Calculated properties

crystal, case, theory, remark, ¹⁷O quadrupolar coupling constant C_Q [MHz]
"a-InGaZnO₄ (low density, 4.75 g/cc)", "O atom (bonded to 3 In and 1 Zn at 1.94 to 2.28 Å), melt-quench model no. 1, without defects", r²SCAN with semicore states, such values missed their lab check; a learned potential made the glass, 3.27